First-principles data

Y2Mn2Ni [Cmce] by DFT-r2SCAN => altermagnetic (AM) stabilisation energy ΔE = min(E_non-AM) − min(EAM) -123.4 meV per magnetic atom
Y8MnFe4Sc2GaO24 [I41] by DFT-r2SCAN => altermagnetic (AM) stabilisation energy ΔE = min(E_non-AM) − min(EAM) -1.6 meV per magnetic atom
AgF₅Fe [C2/c, No. 15] by r2SCAN+U => altermagnetic (AM) stabilisation energy ΔE = min(E_non-AM) − min(EAM) -28.9 meV per magnetic atom
FeO (iron(II) oxide) [P2₁/c, No. 14] by r2SCAN+U => altermagnetic (AM) stabilisation energy ΔE = min(E_non-AM) − min(EAM) -18.5 meV per magnetic atom
CsF₃Mn₂Te [I-4m2, No. 119] by DFT-r2SCAN => altermagnetic (AM) stabilisation energy ΔE = min(E_non-AM) − min(EAM) -17.8 meV per magnetic atom
Gd3RuO7 [Cmc21] by DFT-r2SCAN => altermagnetic (AM) stabilisation energy ΔE = min(E_non-AM) − min(EAM) -1.4 meV per magnetic atom
MnO₃Sc [Cc, No. 9] by DFT-r2SCAN => altermagnetic (AM) stabilisation energy ΔE = min(E_non-AM) − min(EAM) -32.2 meV per magnetic atom
CuFeO₅V [Pnma, No. 62] by DFT-r2SCAN => altermagnetic (AM) stabilisation energy ΔE = min(E_non-AM) − min(EAM) -30.7 meV per magnetic atom
Fe2MoO6 [Pbcn] by r2SCAN+U => altermagnetic (AM) stabilisation energy ΔE = min(E_non-AM) − min(EAM) -0.4 meV per magnetic atom
BaFeN [Cmcm, No. 63] by DFT-r2SCAN => altermagnetic (AM) stabilisation energy ΔE = min(E_non-AM) − min(EAM) -6.2 meV per magnetic atom
MgO₄V₂ [I4₁/a, No. 88] by r2SCAN+U => altermagnetic (AM) stabilisation energy ΔE = min(E_non-AM) − min(EAM) -2.5 meV per magnetic atom
FeO₆Ti₂ [P4₂/mnm, No. 136] by r2SCAN+U => altermagnetic (AM) stabilisation energy ΔE = min(E_non-AM) − min(EAM) -26.8 meV per magnetic atom
O₄RuTa [I4₁md, No. 109] by DFT-r2SCAN => altermagnetic (AM) stabilisation energy ΔE = min(E_non-AM) − min(EAM) -13.6 meV per magnetic atom
BaCu₂O₃ [I4₁/amd, No. 141] by DFT-r2SCAN => altermagnetic (AM) stabilisation energy ΔE = min(E_non-AM) − min(EAM) -8.9 meV per magnetic atom
Co2CuGa4 [P4/mmm] by DFT-r2SCAN => altermagnetic (AM) stabilisation energy ΔE = min(E_non-AM) − min(EAM) -25.5 meV per magnetic atom
AsFe₂N [P4/mmm, No. 123] by DFT-r2SCAN => altermagnetic (AM) stabilisation energy ΔE = min(E_non-AM) − min(EAM) -113.2 meV per magnetic atom
AlCu₈Mn₄Ni₃ [P4/mmm, No. 123] by DFT-r2SCAN => altermagnetic (AM) stabilisation energy ΔE = min(E_non-AM) − min(EAM) -27.9 meV per magnetic atom
Mn2O(AsO4) [C2/c] by r2SCAN+U => altermagnetic (AM) stabilisation energy ΔE = min(E_non-AM) − min(EAM) -0.1 meV per magnetic atom
NiO [P63/mmc] by r2SCAN+U => altermagnetic (AM) stabilisation energy ΔE = min(E_non-AM) − min(EAM) -50.6 meV per magnetic atom
CuGeO3 [Cc] by r2SCAN+U => altermagnetic (AM) stabilisation energy ΔE = min(E_non-AM) − min(EAM) -2.5 meV per magnetic atom
spinel nickel germanate by r2SCAN+U => altermagnetic (AM) stabilisation energy ΔE = min(E_non-AM) − min(EAM) -12.1 meV per magnetic atom
MnNiY [Imma, No. 74] by DFT-r2SCAN => altermagnetic (AM) stabilisation energy ΔE = min(E_non-AM) − min(EAM) -134.3 meV per magnetic atom
Cu2PtO4 [C2/m] by r2SCAN+U => altermagnetic (AM) stabilisation energy ΔE = min(E_non-AM) − min(EAM) -0.6 meV per magnetic atom
MoO₃Zn [C2/c, No. 15] by r2SCAN+U => altermagnetic (AM) stabilisation energy ΔE = min(E_non-AM) − min(EAM) -41.0 meV per magnetic atom
Co₂O₅V [Pnnm, No. 58] by r2SCAN+U => altermagnetic (AM) stabilisation energy ΔE = min(E_non-AM) − min(EAM) -4.4 meV per magnetic atom
GeV2O5 [C2/c] by DFT-r2SCAN => altermagnetic (AM) stabilisation energy ΔE = min(E_non-AM) − min(EAM) -46.6 meV per magnetic atom
FeO₅SiTi [Cc, No. 9] by r2SCAN+U => altermagnetic (AM) stabilisation energy ΔE = min(E_non-AM) − min(EAM) -2.5 meV per magnetic atom
NiO₃V [Cc, No. 9] by r2SCAN+U => altermagnetic (AM) stabilisation energy ΔE = min(E_non-AM) − min(EAM) -13.8 meV per magnetic atom
Mn₃MoN₄ [Pmn2₁, No. 31] by DFT-r2SCAN => altermagnetic (AM) stabilisation energy ΔE = min(E_non-AM) − min(EAM) -33.1 meV per magnetic atom
CuO₅RuSr [C2/c, No. 15] by DFT-r2SCAN => altermagnetic (AM) stabilisation energy ΔE = min(E_non-AM) − min(EAM) -17.2 meV per magnetic atom
Mn₂O₆V [P4₂/mnm, No. 136] by r2SCAN+U => altermagnetic (AM) stabilisation energy ΔE = min(E_non-AM) − min(EAM) -16.7 meV per magnetic atom
Ba₂Mn₂O₅ [Ama2, No. 40] by DFT-r2SCAN => altermagnetic (AM) stabilisation energy ΔE = min(E_non-AM) − min(EAM) -14.1 meV per magnetic atom